HSE06, with r2SCAN's spin-orbit correction predicts that CdCsLuTe3 (Cmcm) has a calculated cell absorber Eg of 2.00 eV.

r2SCAN+rVV10 gives Cr3Te6Tl2 (C2/m) (remark: the magnetic order is undecided) a magnetic moment per atom of 0.78 μB/atom.